Computed values

Formula; Case; Functional; Smallest Sn-Sn separation within the cluster [angstrom]; Shortest distance to a surface W atom [angstrom]; Total Bader charge of the cluster [e]; Hirshfeld-partitioned net spin moment on the supported cluster [μ_B]; Adhesion energy of the cluster to the support, without cluster relaxation energy (positive = attractive) [eV]
Sn_6 cluster adsorbed on W(110); most stable structure that is 3D or stands on the surface; r²SCAN+rVV10; 2.93; 2.67; -0.14; 0.0; 14.85